Simulation summary

We ran revPBE on NaYbP2S6 [P-1] and found that its local spin moment on Yb is 0.50 Bohr magnetons.

We ran LAK on zircon-type ytterbium(III) phosphate and found that its local spin moment on Yb is 0.98 Bohr magnetons.

When monoclinic potassium ytterbium double tungstate is calculated with r2SCAN+D4, the local spin moment on Yb is 0.96 Bohr magnetons.

When NaYbS2 [R-3m] is calculated with DFT (r2SCAN), the local spin moment on Yb is 0.76 Bohr magnetons.